{"compound": "Hf4InC2Te", "space_group": "P-6m2", "method": "r²SCAN", "field gradient Vzz (In) [×10²¹ V/m²]": -27.2, "field gradient's asymmetry (In)": 0.00, "quadrupole coupling size (In) [MHz]": 507, "highest NQR line (In) [MHz]": 84.5, "field gradient Vzz (C) [×10²¹ V/m²]": 0.13, "field gradient's asymmetry (C)": 0.00}